{"compound": "ZnGeO₃", "space_group": "Amm2", "method": "GLLB-SC", "computed minimum direct energy gap [eV]": 3.398}
{"compound": "CoPt2NiAl4", "space_group": "Cmmm", "method": "HSE06", "remark": "doubtful: it includes the strain energy of another functional's geometry", "formation enthalpy [eV per atom]": -0.82}
{"compound": "Sr₂AuAs", "space_group": "Fm3̄m", "method": "PBEsol", "formation enthalpy [eV per atom]": -0.95}
{"compound": "CdAl4As4S", "space_group": "R3m", "system": "+1% biaxial strain in the (10-10) plane, other dimensions held", "method": "r2SCAN", "strain-induced change in total energy [meV atom⁻¹]": 2.519, "average in-plane stress (tensile positive) [GPa]": 1.698}
{"compound": "B2 MnZn", "space_group": "Pm-3m", "system": "on the lattice of MnAl", "method": "LDA", "density of states N(E) averaged over approximately EF ± 0.2 eV [states/eV per atom]": 0.643, "mean carrier speed at the Fermi energy [10⁵ m/s]": 2.680, "spin polarization P close to the Fermi level [%]": -62.75, "largest local magnetic moment (spin contribution) [μB]": 2.631, "measured": "unstrained Mn0.50Zn0.50 (alloy, β1, CsCl type, Pm-3m): ordered moment = 3.4 μB (for Mn, canted, total Mn moment, neutron diffraction)"}
{"compound": "La₄N₂S₃", "space_group": "C2/c", "system": "-3% [010] uniaxial strain", "method": "r2SCAN", "cell volume per atom [A^3/atom]": 23.7}
{"compound": "YSc₃Al₄Ge₄", "space_group": "Cm", "method": "PET-MAD-S 1.6 (machine-learned potential)", "formation enthalpy [eV per atom]": -0.65}
{"compound": "Cu₂GaBS₄", "space_group": "I4̄2m", "method": "MACE-MPA-0 (machine-learned potential)", "K0 [GPa]": 89}
{"compound": "AsOBr", "space_group": "P4/nmm", "method": "DD-RSH-CAM", "computed minimum direct energy gap [eV]": 2.762}
{"compound": "YInO3", "space_group": "Pnma", "system": "+3% biaxial strain in the (001) plane, other dimensions held", "method": "HSE06", "computed minimum direct energy gap [eV]": 3.859, "strain-induced change in total energy [meV atom⁻¹]": 25.89, "average in-plane stress (tensile positive) [GPa]": 9.986}
{"compound": "Ti₂TaCd", "space_group": "Fm3̄m", "method": "r2SCAN", "remark": "doubtful: two programs disagree under PBEsol", "electron-phonon mass enhancement parameter λ": 0.811}
{"compound": "Rb₄AuI₃", "space_group": "Cmmm", "system": "2 GPa", "method": "PBEsol", "computed minimum direct energy gap [eV]": 3.391}